TiTa10Nb3C7 [P3m1] | r2SCAN, intrinsic part, bands filled at 300 K (remark: two meshes differ by 37) | collinear spin Hall conductivity from r2SCAN with spins parallel to the spin current: 42 ħ/e S/cm
W<sub>2</sub>TaC<sub>2</sub> [R-3m] | r2SCAN, intrinsic part, bands filled at 300 K | collinear spin Hall conductivity from r2SCAN with spins parallel to the spin current: 80 ħ/e S/cm | spin Hall conductivity (r2SCAN): -683 ħ/e S/cm
Hf2GaC [P63/mmc] | r2SCAN, intrinsic part, bands filled at 300 K | collinear spin Hall conductivity from r2SCAN with spins parallel to the spin current: 219 ħ/e S/cm | spin Hall conductivity (r2SCAN): -449 ħ/e S/cm
hP12-WB<sub>2</sub> [P6<sub>3</sub>/mmc] | r2SCAN, intrinsic part, bands filled at 300 K | collinear spin Hall conductivity from r2SCAN with spins parallel to the spin current: 45 ħ/e S/cm | spin Hall conductivity (r2SCAN): -149 ħ/e S/cm
IrTa<sub>2</sub>C [R-3m] | r2SCAN, intrinsic part, bands filled at 300 K | collinear spin Hall conductivity from r2SCAN with spins parallel to the spin current: 43 ħ/e S/cm | spin Hall conductivity (r2SCAN): -43 ħ/e S/cm